tetragonal H₄LaLu in P4/mmm, #123, 1 + 1 superlattice by PBEsol+SOC -> density of states within about 0.4 eV of the Fermi level 0.273 states/eV per atom